* isolated slab with 5 metal-atom layers built from bulk P21/c Hf0.5Zr0.5O2 in the (-111) orientation, Hf and Zr on alternating planes, each surface covered with 4 HF per 44 Å² cell: r2SCAN+rVV10 (remark: not checked against measurements; sensitive to the arrangement of H) mean bond length of F bound to 1 cation (at the face with the lower vacuum level) 2.02 Å, mean Bader charge of F bound to 1 cation (at the face with the lower vacuum level) -0.75 e, mean bond length of F bound to 2 cations (at the face with the lower vacuum level) 2.20 Å, mean Bader charge of F bound to 2 cations (at the face with the lower vacuum level) -0.77 e, mean bond length of F bound to 3 cations (at the face with the lower vacuum level) 2.24 Å, mean Bader charge of F bound to 3 cations (at the face with the lower vacuum level) -0.79 e
* unsupported c-ZrO2(111) film (P-43m, 5 cation layers), adsorbate density 1 HF/45 Å² on each face: r2SCAN+rVV10 (remark: not checked against measurements; the film left that phase as it relaxed, and what it became depends on the search) mean bond length of F bound to 1 cation (at the surface) 1.95 Å, mean Bader charge of F bound to 1 cation (at the surface) -0.73 e, mean bond length of O bound to 3 cations (at the surface) 2.16 Å, mean Bader charge of O bound to 3 cations (at the surface) -1.32 e, mean bond length of O bound to 4 cations (at the surface) 2.23 Å, mean Bader charge of O bound to 4 cations (at the surface) -1.34 e
* freestanding (101)-oriented HfO2 thin film 12 cation layers thick, cut from the ferroelectric orthorhombic Pca2_1 phase, polar c axis, F⁻ adsorption on the positive face and F-for-O substitution on the negative face, 1 of each per 36 Å² surface cell: r2SCAN+rVV10 (remark: not checked against measurements) mean bond length of F bound to 1 cation (at the polarization's negative face) 1.91 Å, mean Bader charge of F bound to 1 cation (at the polarization's negative face) -0.70 e, mean bond length of O bound to 3 cations (at the polarization's negative face) 2.11 Å, mean Bader charge of O bound to 3 cations (at the polarization's negative face) -1.31 e
* free-standing Al2O3(001) (θ parent phase, C2/m, thickness of 6 cation layers), hkl for a 11.8 × 2.9 × 5.6 Å cell, 2×1 in-plane cell, +3 HF per face per 34 Å²: r2SCAN+rVV10 (remark: not checked against measurements) mean bond length of F bound to 1 cation (at the surface) 1.66 Å, mean Bader charge of F bound to 1 cation (at the surface) -0.85 e, mean bond length of F bound to 2 cations (at the surface) 1.84 Å, mean Bader charge of F bound to 2 cations (at the surface) -0.88 e, mean bond length of O bound to 3 cations (at the surface) 1.79 Å, mean Bader charge of O bound to 3 cations (at the surface) -1.66 e
* free-standing (110) film of 10 cation layers cut from zinc blende (F-43m) AlN, hkl for a 4.4 × 4.4 × 4.4 Å cell, 2×2 in-plane cell, +3 HF per face per 54 Å²: r2SCAN+rVV10 (remark: not checked against measurements) mean bond length of F bound to 1 cation (at the surface) 1.67 Å, mean Bader charge of F bound to 1 cation (at the surface) -0.86 e, mean bond length of N bound to 3 cations (at the surface) 1.79 Å, mean Bader charge of N bound to 3 cations (at the surface) -2.31 e, mean bond length of NH bound to 3 cations (at the surface) 1.89 Å, mean Bader charge of NH bound to 3 cations (at the surface) -1.60 e